DFT results

Within r2SCAN ΔSCF on r2SCAN+rVV10 geometries, a surface N atom (bonded to 2 Si, and to Al of the adsorbate; 0.4 Å below the adsorbate-free surface's top heavy atom; one of 3 alike) beside reacted AlCl3 (split into Al (on N) and 3 × Cl (on Si)) on bare β-Si3N4 (0001) surface (coverage 0.67 × 10¹⁴ cm⁻²) (remark: its lab check passed, but had no case like this; the surface is metastable, as it has a lower form; other products may be lower) is found to have an EB(N 1s) (adsorbate-free surface E_vac = 0, calibrated to one experimental line) of 402.49 eV, a ΔBE(N 1s) vs. the substrate peak of -0.15 eV, a N 1s CLS in the initial-state approximation, relative to the substrate peak of -0.15 eV and a final-state (screening) contribution to the N 1s binding energy shift from the substrate line of 0.00 eV.